Compound  System  Functional  Minimum adsorbate–substrate bond length d(O–Pd) [Å]  d_max(O–Pd) to the surface [Å]  z − z(top heavy atom of the adsorbate-free surface) [Å]
bare Pd(111) surface  O atom (bonded to 3 Pd of the surface) of adsorbed atomic O, adsorbed at an areal density of 0.95/nm²  r2SCAN+rVV10  1.97  1.98  1.1